| Crystal | Symmetry | System | Method | Result |
|---|---|---|---|---|
| BiSc2O2 | I4/mmm | - | DFT (r2SCAN) | bulk modulus 86 GPa |
| CaThP2 | R-3m | - | hybrid DFT (HSE06) | theoretical least direct gap 1.32 eV |
| HfNb2S9 | P21/m | wavelength: 633, thickness: 10 | r2SCAN, from the optical spectrum | plasma energy of the free electrons 4.20 eV |
| HfTiN2 (hafnium titanium nitride) | P4/mmm | - | DFT (r2SCAN) | shear modulus 182 GPa; Young's modulus 451 GPa |
| Sc2NiCu | Fm-3m | - | r2SCAN+rVV10 | shear modulus 44 GPa; Young's modulus 116 GPa |
| GaPSe4 | P-42c | - | strained cells' stresses (r2SCAN+rVV10) | longitudinal modulus, as AMSET was given it 35 GPa |
| GaWN3 | Cc | - | DFT (r2SCAN) | energy of formation -0.31 eV/atom |
| Sr7Ga4Al6Ge36 (strontium gallium aluminum germanide) | P23 | - | DFT (r2SCAN) | density 4.95 g/cm³; energy above competing phases 62 meV/atom; cohesive energy 3.72 eV/atom; states at Fermi level 0.17 per eV per atom |
| RbScS2 (rubidium scandium sulfide) | R-3m | - | hybrid DFT (HSE06) | theoretical band gap 2.81 eV |
| rock-salt ZrN | Fm-3m | - | DFT (r2SCAN) | logarithmic mean energy of the phonons that couple in r2SCAN 29.4 meV; London penetration depth without defects in r2SCAN 30 nm; coherence length without defects in r2SCAN 56 nm; spread of the superconducting gap over the Fermi surface in r2SCAN 46 %; product of λ and the phonons' mean square energy in r2SCAN 1221 meV² |
| Zn4Al2Te5 (zinc aluminum telluride) | I4_1/amd | - | r2SCAN+rVV10 | energy of formation -0.40 eV/atom |
| Be4VS5 (beryllium vanadium sulfide) | P3m1 | - | r2SCAN+rVV10 | largest atomic moment 2.16 μB; magnetisation 0.00 T; lead of parallel spins over the best other order -78 meV per magnetic atom |